DFT results

With SCAN, we obtain for SnSiO4 (space group Cmmm, orthorhombic) a reciprocal of the direction-averaged inverse hole effective mass of 1.396 m_0.